DFT results

## initially bare 4H-SiC(11-20) slab + 7.5 S nm⁻², surface unit cell of 1.07 nm²
r2SCAN+rVV10 results
avg. Bader partial charge prior to modification, surface C binding 1 added S: -2.76 e
final-state mean Bader charge of surface carbon bonded to 1 added S: -2.02 e
pre-modification average C–Si back-bond distance (bonds that remain unbroken) at surface C sites that bind 1 added S: 1.793 Å
mean interatomic distance along intact C–Si back bonds in the modified surface, for surface C binding 1 added S: 1.951 Å

## SrO-terminated tetragonal SrTiO3(001), initially bare, with 5.0 O per nm² each replaced by 2 Br, surface unit cell of 1.21 nm²
r2SCAN+rVV10 results
remark: a rebuilt layer, which a real surface needn't reach
avg. Bader partial charge prior to modification, surface Ti binding 1 added Br: 2.32 e
final-state mean Bader charge of surface titanium bonded to 1 added Br: 2.28 e
pre-modification average Ti–O back-bond distance (bonds that remain unbroken) at surface Ti sites that bind 1 added Br: 1.957 Å
mean interatomic distance along intact Ti–O back bonds in the modified surface, for surface Ti binding 1 added Br: 1.926 Å